Calculations on Cu₇Li₄NiSi₄ in P4̄3m, no. 215 with r2SCAN meta-GGA yield a mass density of 5.86 g/cm³, a ΔE vs. competing phases of 16 meV atom⁻¹, an atomisation energy per atom of 3.80 eV atom⁻¹ and a DOS(E_F) of 0.25 per eV per atom.